| Formula | Symmetry | Functional | Volume [Å^3/atom] |
|---|---|---|---|
| Ca5N6Ti2 | C2/m | DFT-r2SCAN | 15.7 |